Computed values

At the DFT-LDA level, Zn3Al [R-3m] (+3% biaxial strain in the (0001) plane) shows an average DOS within approximately ±0.2 eV of the Fermi level of 0.283 states/eV per atom.

According to r²SCAN, IrRhBaSi2 [I-4m2] has an average DOS within approximately ±0.2 eV of the Fermi level of 0.224 states/eV per atom, an intraband plasma frequency ωp (isotropic average) of 3.247 eV, a ħω_p,ab of 2.796 eV, an orientation-averaged ρλ product of 30.51 10⁻¹⁶ Ω m² and a product of resistivity and electron mean free path in the ab plane of 36.26 10⁻¹⁶ Ω m².

According to r²SCAN, NaCl-type gallium telluride (+4.5% shear strain between [001] and [110]) has an average DOS within approximately ±0.2 eV of the Fermi level of 0.402 states/eV per atom, a Fermi velocity averaged over the Fermi surface of 11.09 10⁵ m/s, an energy relative to the unstrained structure of 3.577 meV per atom and a τ_shear of 1.166 GPa.

According to optB88-vdW, Al3TaTi2 [Cmmm] has an average DOS within approximately ±0.2 eV of the Fermi level of 0.678 states/eV per atom.

At the DFT-LDA level, Zr3ZnPtNiAl3 [P-6] (remark: doubtful: the average over energy may be far from the value at the Fermi level itself, and can even change the other way) shows an average DOS within approximately ±0.2 eV of the Fermi level of 0.433 states/eV per atom.

According to LDA+U, RuDySi3 [I4mm] (remark: doubtful) has an average DOS within approximately ±0.2 eV of the Fermi level of 0.379 states/eV per atom.

At the GGA-PBEsol level, NbIr3 [Pm-3m] shows an average DOS within approximately ±0.2 eV of the Fermi level of 0.391 states/eV per atom, a Fermi velocity averaged over the Fermi surface of 6.101 10⁵ m/s, an intraband plasma frequency ωp (isotropic average) of 5.548 eV and an orientation-averaged ρλ product of 12.18 10⁻¹⁶ Ω m².

At the PBEsol+U+SOC level, Sn2ZnLa [P4/nmm] (on the lattice of YZnSn2) shows an average DOS within approximately ±0.2 eV of the Fermi level of 0.386 states/eV per atom.

At the OFR2 level, GaIn2Hf [I-4m2] (on the lattice of HfIn2Al) shows an average DOS within approximately ±0.2 eV of the Fermi level of 0.325 states/eV per atom and a Fermi velocity averaged over the Fermi surface of 6.997 10⁵ m/s.

According to DFT-LDA, AlSn3Ca2 [Cm] has an average DOS within approximately ±0.2 eV of the Fermi level of 0.480 states/eV per atom.

At the HSE level, Ta3Si [I4/mmm] (on the lattice of Zr3Si) shows an average DOS within approximately ±0.2 eV of the Fermi level of 0.905 states/eV per atom and a Fermi velocity averaged over the Fermi surface of 3.213 10⁵ m/s.

According to OFR2, RuTi2 [P4/mmm] has an average DOS within approximately ±0.2 eV of the Fermi level of 0.864 states/eV per atom.